Calculated properties

With PBEsol, we obtain for In5CP2N2 [C2/m] (remark: doubtful: the cell and its end members may not have kept one structure) an enthalpy of mixing ΔH_mix from the I4/m end members In5CN4 and In5CP4 of 115.0 meV/atom.